DFT results

crystal, symmetry, case, functional, remark, isotropic ⁹¹Zr hyperfine coupling a [MHz]
monoclinic zirconium(IV) oxide, "P21/c, #14", "carbon interstitial, charge +3, spin 1/2, about C1 symmetry, nucleus: Zr with 7 O at 2.02 to 2.37 Å, 4.56 Å from the atom with the most spin", HSE06, this charge is never the stable one; the isotropic part is numerically unsure by about 3 MHz; the isotropic part lacks core polarization, -7.85
ordered Hf0.5Zr0.5O2, "Pc, #7", "antimony replacing hafnium, polar orthorhombic phase, Hf and Zr in alternate (001) planes, charge -2, spin 1/2, about C1 symmetry, nucleus: Zr with 7 O at 2.13 to 2.35 Å, with the most spin", DD-PBE0 on HSE06 geometries, "hardly checked against measurements for such a metal; this charge is never the stable one; a lower, rearranged state exists; much of the isotropic part may be the PAW potential's error; the isotropic part is numerically unsure by about 3 MHz; the orbital term is left out, and may be large; the isotropic part lacks core polarization", 49.6